Crystal & Symmetry & System & Functional & Remark & Result \\
\hline
fergusonite HoNbO$_4$ & - & - & DFT (r2SCAN) & - & static permittivity that screens a point charge 18.5 \\
Ca3RuO6 & P21/c & - & DFT (r2SCAN) & - & largest atomic moment 1.11 μB; magnetisation 0.18 T; size of the spin polarisation at Fermi level 100 %; lead of parallel spins over the best other order 5 meV per magnetic atom \\
Mn$_2$FeSn & Imm2, orthorhombic & - & DFT (r2SCAN) & - & shear modulus 44 GPa; Young's modulus 115 GPa \\
Rb$_2$Pd$_2$Hg & R$\bar{3}$m, rhombohedral & - & r2SCAN+rVV10 & the magnetic order is undecided & largest atomic moment 0.01 μB; magnetisation 0.01 T; size of the spin polarisation at Fermi level 3 % \\
BaIn2O4 & P21/c & - & DFT (r2SCAN) & - & elongation of the equilibrium shape 1.15; flatness of the equilibrium shape 1.06; share of the equilibrium shape on its main form of face 28 %; mean surface energy of the equilibrium shape 1.029 J/m²; formation energy of a 5 nm particle -2.027 eV per atom; sphericity of the equilibrium shape 0.93 \\
NiAl2O4 & Pnma & - & r2SCAN+U & - & net magnetic moment 0.00 μB/atom \\
ordered W$_{0.8125}$Mo$_{0.1875}$ & Amm2, orthorhombic & (111) surface & RPBE & - & adsorption energy of O by RPBE -1.56 eV; adsorption energy of C by RPBE 1.05 eV; adsorption energy of C less that of O by RPBE 2.61 eV \\
Li$_7$Mg$_5$ & C2/m, monoclinic & - & r2SCAN+rVV10 & - & elongation of the equilibrium shape 1.07; flatness of the equilibrium shape 1.038; share of the equilibrium shape on its main form of face 19 %; mean surface energy of the equilibrium shape 0.71 J/m²; formation energy of a 5 nm particle 0.073 eV per atom; sphericity of the equilibrium shape 0.95 \\
Mn$_3$FeGe$_2$ & Amm2, orthorhombic & (100) surface, slab: large & learned potential, on a structure that it relaxed and DFT didn't & - & adsorption energy of C by a learned potential, on a structure that it relaxed and DFT didn't 2.30 eV; adsorption energy of O by a learned potential, on a structure that it relaxed and DFT didn't -0.69 eV; adsorption energy of C less that of O by a learned potential, on a structure that it relaxed and DFT didn't 2.98 eV \\
Sr2Pr2NiCrO8 & Amm2 & - & hybrid DFT (HSE06) & 4f levels left out & computed least direct gap 1.86 eV \\
CsSm$_2$CuSe$_4$ & Cmcm, orthorhombic & (110) surface & DFT (r2SCAN) & - & surface energy 0.46 J/m2 \\
Ba5Nb4O15 & P-3m1 & - & DFT (r2SCAN) & - & shear modulus 63 GPa; Young's modulus 161 GPa \\
Hf$_2$AsTe$_2$ & R$\bar{3}$m, rhombohedral & - & DFT (PBEsol) & - & bulk modulus 41 GPa \\
zinc-blende CdTe & F-43m & (210) surface & DFT (r2SCAN) & - & adsorption energy of whole H2 in r2SCAN -0.06 eV \\
Co$_4$Pt & I4/m, tetragonal & (101) surface & r2SCAN+rVV10 & - & surface energy 2.63 J/m2 \\
CaRh2Si2 & I4/mmm & (105) surface & DFT (r2SCAN) & - & work function 3.37 eV \\
Sr$_3$Ge$_2$O$_7$ & P2$_1$/m, monoclinic & - & r2SCAN+rVV10 & - & shear modulus 22 GPa; Young's modulus 57 GPa \\
Ba$_2$Sb$_2$O$_7$ & Cmcm, orthorhombic & - & DFT (r2SCAN) & - & volume 15.1 Å³/atom \\
SrCuScTe$_3$ & Cmcm, orthorhombic & (001) surface & r2SCAN+rVV10 & - & surface energy 0.58 J/m2 \\
Sn$_6$SiO$_8$ & F$\bar{4}$3m, cubic & - & DD-r2SCANH with spin-orbit coupling & - & computed band gap 2.64 eV \\
diamond cubic Si & Fd$\bar{3}$m, cubic & Mg$_{Si}$ & the study of a defect (r2SCAN, against HSE06's band edges) & - & defect's formation energy in mid-gap, under the growth that favours it 2.94 eV \\
Mg$_3$Ni$_2$Si$_2$ & Pbcm, orthorhombic & - & DFT (r2SCAN) & - & net magnetic moment 0.00 μB/atom \\
ZrAl$_2$ & Fd$\bar{3}$m, cubic & - & DFT (r2SCAN) & - & volume 17.6 Å³/atom \\
NaCu$_{15}$Mo$_8$O$_{32}$ & C2, monoclinic & - & r2SCANh & - & net magnetic moment 0.00 μB/atom \\